{"formula": "BaMgCdBi₂", "sg": "P3m1, #156", "xc": "r²SCAN+rVV10", "average electron effective mass [m_e]": 0.04}
{"formula": "RbKCuAs", "sg": "P2₁/m, #11", "xc": "r²SCAN+rVV10", "energy offset between the first and second valence bands [eV]": 0.26}
{"formula": "ZrNbTe₃", "sg": "C2/m, #12", "xc": "r²SCAN+rVV10", "unscreened Drude plasma frequency ħω_p [eV]": 1.86, "lowest bare plasma energy over all polarisations [eV]": 0.91, "lowest plasmon energy [eV]": 18.48, "solar absorptance of an opaque sample [%]": 56, "T_lum (film thickness 10 nm) [%]": 27, "width of the photon-energy range with hyperbolic dispersion [eV]": 0.06}
{"formula": "RbRuHCl6", "sg": "P-1", "xc": "r²SCAN+rVV10", "4p orbital population per Rb atom (occupied states)": 6.0, "barycentre of the filled part of the Rb 4p band referenced to the valence band edge E_v [eV]": -9.65, "4d orbital population per Ru atom (occupied states)": 6.3, "barycentre of the filled part of the Ru 4d band referenced to the valence band edge E_v [eV]": -3.33, "1s orbital population per H atom (occupied states)": 0.5, "barycentre of the filled part of the H 1s band referenced to the valence band edge E_v [eV]": -6.95}
{"formula": "CdPH", "sg": "Ama2, #40", "xc": "r²SCAN shifted to the HSE06 gap", "long-wavelength index of refraction": 2.87, "high-frequency dielectric constant ε_∞": 8.25, "589 nm refractive index": 3.35, "long-wavelength Δn": 0.178, "birefringence (λ = 589 nm)": 0.048, "threshold energy for direct absorption of 1 per micrometer [eV]": 1.48}
{"formula": "RbLiBeF₄", "sg": "P6₃, #173", "xc": "r²SCAN", "Li NQCC (absolute value) [MHz]": 0.042, "highest-frequency Li NQR line [MHz]": 0.021, "Be-site V_zz [×10²¹ V/m²]": 0.048, "η_Q(Be)": 0.00, "Be NQCC (absolute value) [MHz]": 0.061, "highest-frequency Be NQR line [MHz]": 0.030}
{"formula": "Rb3Bi2Cl6F3", "sg": "P-3m1", "xc": "r²SCAN+rVV10", "Bi-site V_zz [×10²¹ V/m²]": -10.8, "η_Q(Bi)": 0.00, "Bi NQCC (absolute value) [MHz]": 110, "highest-frequency Bi NQR line [MHz]": 18.4, "Cl-site V_zz [×10²¹ V/m²]": 9.65, "η_Q(Cl)": 0.02}
{"formula": "CsGd₂Ag₃Se₅", "sg": "Cmcm, #63", "xc": "r²SCAN+rVV10", "average spin moment per Gd atom including induced moments [μB]": 7}